Calculated properties

Compound & System & Functional & Remark & Single stable charge state over the full range of E$_{F}$ in the Si gap [e] \\
\hline
Si dangling bond (backed by three O) with Al in place of the Si near the interface of SiO2 on Si(001) & within non-crystalline SiO$_{2}$, 3.1 Å from interface no. 1 & HSE06 & one site in one model; shallow levels aren't counted & 0.00 \\